{"compound": "ferroelectric orthorhombic HfO2", "system": "N_O-Si_Hf complex, net charge +1, oxygen site of coordination number 3, defect symmetry C1", "method": "DFT-r2SCAN", "mean distance from Si to 3 O neighbours (for the defect's Si) [Å]": 1.679, "bond length N-O (at the defect) [Å]": 1.546, "net spin moment [μB]": 0}